Simulation summary

RhF3 (R-3c) | r2SCAN meta-GGA | mean electron mass 3.30 electron masses
triclinic (C6H8N2)(C6Br2F4) (P-1) | r2SCAN+rVV10 | mean electron mass 3.00 electron masses
monoclinic K4P2S6 (P2_1/c) | r2SCAN+rVV10 | mean electron mass 1.80 electron masses
monoclinic YInS3 (P2_1/m) | r2SCAN+rVV10 | mean electron mass 0.70 electron masses
monoclinic AgBi2F8 (C2/m) | r2SCAN meta-GGA | mean electron mass 43.00 electron masses
FeTaO4 (Pnc2) | r2SCAN+U | mean electron mass 11.00 electron masses
rhombohedral Mg2GaVO6 (R3) | r2SCAN meta-GGA | mean electron mass 2.60 electron masses
C19H9F6O3P (R-3c) | r2SCAN+rVV10 | mean electron mass 4.40 electron masses
triclinic C13H15N3O2 (P-1) | r2SCAN+rVV10 | mean electron mass 29.00 electron masses
CsVN2 (Fd-3m) | r2SCAN meta-GGA | mean electron mass 0.38 electron masses
Li2C5O5·2H2O (C2/c) | r2SCAN+rVV10 | mean electron mass 8.90 electron masses
trigonal Cs3Li2PuCl9 (P-3m1) | r2SCAN+rVV10 | mean electron mass 37.00 electron masses
monoclinic NbVCo2Sn2 (Pm) | r2SCAN meta-GGA | mean electron mass 0.63 electron masses
cubic perovskite BaTiO3 | r2SCAN meta-GGA | mean electron mass 0.73 electron masses [expt.: BaTiO3 (P4mm): electron mass 6.5 m_e]
Sc(IO3)3 (R-3) | r2SCAN+rVV10 | mean electron mass 1.70 electron masses
Na3Li3HgCl8 (R-3m) | r2SCAN meta-GGA | mean electron mass 0.60 electron masses